rev-vdW-DF2 predicts that VHf3NbC5(010) (space group Imm2, #44) (9.0 Å slab) (remark: doubtful: it includes the strain energy of another functional's geometry) has a surface energy of 1.93 J/m2.
r²SCAN predicts that the (11-20) surface of Mg2Ag3In (space group P-3m1) (9.4 Å film) (remark: doubtful) has a density of states within about 0.2 eV of the Fermi energy of 0.405 states/eV per atom.
EAM (force field) gives Fe8Al3(10-11) (space group R-3m, #166) (6.9 Å slab) a surface energy of 1.70 J/m2.
r²SCAN+SOC gives Zn substituting for Ga (site 3 of 4) in Ga4AlPSb4 (space group R3m) (1 in 12) a density of states within about 0.4 eV of the Fermi energy of 0.129 states/eV per atom.
r²SCAN predicts that IrZn2Ge(0001) (space group P6_3/mmc, #194) (8.2 Å slab) has an average nearest-neighbour interatomic distance of 2.494 Å, a film thickness measured between the outermost atomic centers of 6.454 Å and a minimum nearest-neighbour distance of 2.408 Å.
r²SCAN gives Y substituting for Sn in Ti2Sn (space group P6_3/mmc, #194) (substituted fraction x = 1/12) an a of 4.749 Å, a c lattice constant of 5.658 Å, a mean dopant-site bond length (CN = 11) of 3.031 Å and a ΔV/V (per-atom volumes) of 1.513 %.
mBEEF predicts that Sb substituting for As in Sc5As4S (space group I4/m) (1 in 16) (remark: doubtful: it includes the strain energy of another functional's geometry) has a substitutional energy of 1.34 eV.
MACE-MPA-0 (machine-learned potential) gives Fe2Co5PtNi4 (space group P-1) a ΔH_f of -0.03 eV atom⁻¹.
MACE-MPA-0 (machine-learned potential) predicts that Ba2CdBi2 (space group Cmc2_1, #36) has a bulk modulus B of 22 GPa.
r²SCAN gives SrMn2F6(010) (space group C2/m, #12) (8.1 Å slab) (remark: not the ground state) an electron affinity (EA) of 2.00 eV.
PBEsol gives double perovskite Ca2CoTeO6(010) (5.6 Å slab) (remark: doubtful) a surface energy of 0.90 J/m2.
PBEsol gives SrAl2TiO6 (space group C2/c, #15) an a of 8.661 Å, a unit-cell parameter b of 11.03 Å, a c lattice constant of 6.126 Å, a calculated density of 3.596 g cm⁻³, an average nearest-neighbour interatomic distance of 1.884 Å and a lattice angle β of the conventional cell of 115.7 °.
rev-vdW-DF2 gives Sb substituting for Si (site 1 of 2) in NbMoSi2C4 (space group P3m1, #156) (substituted fraction x = 1/8) (remark: doubtful: it includes the strain energy of another functional's geometry) a substitutional energy of 3.22 eV.
PBEsol predicts that neutral Cu in an interstitial position in RuGaF6 (space group R-3, #148) (supercell of 32 atoms) has a total magnetic moment per cell of 3 μ_B and a largest local magnetic moment (spin contribution) of 0.512 μ_B.
SevenNet-l3i5 (machine-learned potential) predicts that a neutral Ni vacancy (site 1 of 2) in FePtPdNi (space group Amm2) (32-atom cell, from the pure elements) has an energy of formation of 1.36 eV.
BLYP gives La4PdPSeS (space group P2/m, #10) a density of states within about 0.4 eV of the Fermi energy of 0.763 states/eV per atom.
SevenNet-0 (machine-learned potential) predicts that Mo2CrRuN4 (space group P3m1, #156) (remark: doubtful: the cell is unstable against strain in DFT) has an elastic tensor component C44 of 51.10 GPa, a ν (Hill average) of 0.383, a polycrystalline longitudinal sound velocity of 7.286 km/s, a v_t (polycrystal) of 3.170 km/s and a Debye temperature Θ_D from the average sound velocity of 500.6 K.
PBEsol gives Zr2N2Se(10-11) (space group P6_3/mmc, #194) (9.2 Å slab) a surface energy of 1.77 J/m2.
PBEsol gives a neutral Zn-on-Hf antisite in YHf2Zn6 (space group P6/mmm, #191) (supercell of 27 atoms) (remark: doubtful: the average over energy may be far from the value at the Fermi level itself, and can even change the other way) a density of states within about 0.4 eV of the Fermi energy of 0.585 states/eV per atom.
r²SCAN predicts that Au substituting for Ni in L12 PtNi3 (space group Pm-3m, #221) (substituted fraction x = 1/24) has a substitutional energy of 0.69 eV.
vdW-DF-cx gives Hf2TiSSe5 (space group P3m1, #156) a theoretical HOMO-LUMO energy gap ΔE_HL of 0.000 eV.
PBEsol gives ordered Rb0.5Li0.5HBrCl (space group C2, #5) a ΔH_f of -1.19 eV atom⁻¹.
HSE06 predicts that Cd2ZnS3(10-10) (space group P6_3mc, #186) (3.5 Å slab) has a theoretical bandgap of 3.14 eV.
r²SCAN predicts that Pb7S5Se2 (space group R-3m, #166) has an a of 4.266 Å and a c lattice constant of 73.12 Å.